Computed values

Within r²SCAN, an In atom (bonded to 5 O; 3.72 Å from the defect) at interstitial H (charge +1; as a hydroxyl; nearest metals In at 2.5 Å, In at 2.6 Å, In at 2.7 Å, In at 2.8 Å and In at 2.9 Å) in non-crystalline In2O3 (remark: such values missed their lab check, which had only other elements; a learned potential made the glass) is found to have a QCC C_Q for In-115 of 220 MHz and an EFG asymmetry parameter η of 0.89.
Within HSE, Zn on Al's site next to interstitial H in α-Al2O3 in R-3c (in its lowest form at each charge) (remark: the supercell may bias an open shell's anisotropy; not checked against measurements) is found to have a strain derivative of the defect formation energy, dE_f/dε, for biaxial tension in the (001) plane, q = +2, E_F at the VBM of -144 meV/%, a minimum ∂E_form/∂ε over orientations, uniaxial tension along [100] with lateral relaxation, charge state +2, Fermi level at E_v of -67 meV/% and an upper limit over orientations of the formation energy vs. tensile strain slope, uniaxial stress along [100], charge +2, Fermi energy at the valence band edge of -42 meV/%.
Within PBEsol on r2SCAN geometries, vacancy-mediated migration of Sn in Zr in P6_3/mmc (on Zr's site, paired with a vacancy of Zr) (remark: not checked against measurements) is found to have an in-plane migration barrier, (001) plane of 0.93 eV, an upper limit on the migration energy for diffusion in all three dimensions of 1.06 eV, a peak energy of the highest impurity–vacancy exchange step, measured from the most strongly bound impurity–vacancy pair of 0.93 eV and a solute–vacancy binding energy (positive = attractive) of 0.08 eV.
Within LAK on r2SCAN geometries, a Ga atom (bonded to 4 O at 1.83 to 1.91 Å) in amorphous oxide of In and Ga in the atomic ratio 1:1 (defect-free, quenched sample 5) (remark: such values missed their lab check; a learned potential made the glass) is found to have a ⁷¹Ga quadrupole coupling constant (C_Q) of 15.1 MHz.